| crystal | case | functional | remark | ⟨q$_{Bader}$⟩ before modification, surface Ge sites taking up 1 added Cl [e] | mean QTAIM (Bader) atomic charge of surface Ge in the modified surface, 1 added Cl attached [e] | starting mean length of the surviving Ge–Ge back bonds at surface Ge to which 1 added Cl will be bonded [Å] | mean bond distance from surface Ge carrying 1 added Cl to its back-bonded Ge neighbors, intact bonds, after modification [Å] |
|---|---|---|---|---|---|---|---|
| Ge(111) terminated with 1 ML Cl (one per top Ge atom) and carrying an extra 6.4 Cl/nm² | 1.25 nm² cell | r2SCAN+rVV10 | a rebuilt layer, which a real surface needn't reach | -0.01 | 0.52 | 2.444 | 2.513 |